{"formula": "amorphous phase of In-Ga-Zn-O with 2:1:3 cation stoichiometry", "case": "In atom (bonded to 6 O at 2.10 to 2.44 Å), defect-free, melt-quenched sample 1", "xc": "LAK on r²SCAN geometries", "remark": "such values missed their lab check, which had only other elements; a learned potential made the glass", "quadrupole coupling C_Q of ¹¹⁵In [MHz]": 356}
{"formula": "a-InGaO (In:Ga = 3:1)", "case": "In atom (with a share of the trapped electrons; neighbours O at 2.04, 2.10 and 2.13 Å; nearest metal Ga at 2.50 Å; 3.95 Å from the defect) at interstitial H (charge -1; as a hydroxyl; nearest metals Ga at 2.5 Å, Ga at 2.5 Å, In at 2.5 Å, In at 2.6 Å and In at 2.7 Å)", "xc": "r2SCAN meta-GGA", "remark": "such values missed their lab check, which had only other elements; a learned potential made the glass; metals trap two of the electrons, and in HSE06 such forms are almost never as stable as charge +1", "quadrupole coupling C_Q of ¹¹⁵In [MHz]": 356, "field-gradient asymmetry η": 0.70}
{"formula": "amorphous phase of In-Ga-Zn-O with 2:1:1 cation stoichiometry", "case": "In atom (bonded to 5 O; 3.41 Å from the defect) at interstitial H (charge -1; as H on metal; nearest metals In at 1.7 Å, Zn at 2.3 Å, Ga at 3.0 Å, In at 3.4 Å and In at 3.4 Å)", "xc": "r2SCAN meta-GGA", "remark": "such values missed their lab check, which had only other elements; a learned potential made the glass; usually not the lowest form at this charge; the sign means little, as η is near 1", "quadrupole coupling C_Q of ¹¹⁵In [MHz]": -92, "field-gradient asymmetry η": 0.94}
{"formula": "amorphous InGaZnO4 of low density (5.53 g/cm³)", "case": "In atom (bonded to 5 O and 1 H; to 6 O without the defect; 1.80 Å from the defect) at an O vacancy holding one H (charge -1; as H on metal; the missing O was bonded to 2 In, 1 Ga and 1 Zn; nearest metals Zn at 1.6 Å, In at 2.0 Å, In at 2.7 Å, Ga at 3.3 Å and Zn at 3.4 Å)", "xc": "r2SCAN meta-GGA", "remark": "such values missed their lab check, which had only other elements; a learned potential made the glass; metals trap two of the electrons, and in HSE06 such forms are almost never as stable as charge +1; includes a lasting rearrangement of the glass", "quadrupole coupling C_Q of ¹¹⁵In [MHz]": -292, "field-gradient asymmetry η": 0.37}